Calculated properties

At the PET-OMAD-S (machine-learned potential) level, Cs2SiBrI5 (space group I4mm) shows a B_0 of 10 GPa.

At the PBE level, Ca3Ag3P2As (space group P-6) shows a B_0 of 65 GPa.

At the PET-OMat-S (machine-learned potential) level, ZnSnS2 (space group R-3m) shows a B_0 of 66 GPa.

According to PBE+D3(BJ), AgS (space group F-43m) has a B_0 of 67 GPa.

At the PET-OMat-S (machine-learned potential) level, Co2PtNiSi4 (space group Pm) shows a B_0 of 179 GPa.

According to PET-OMAD-S (machine-learned potential), TaNbN2 (space group P4/mmm) has a B_0 of 352 GPa.

At the Stillinger-Weber (force field) level, ordered ZnS0.5Se0.5 (space group R3m) shows a B_0 of 84 GPa.

According to SevenNet-0 (machine-learned potential), ordered Sn0.5Ge0.5 (space group P6_3/mmc) has a B_0 of 43 GPa.